## Nb2RhNiCu2Al2 [P-4m2]
DFT (r2SCAN) results
atomic volume: 14.0 Å3/atom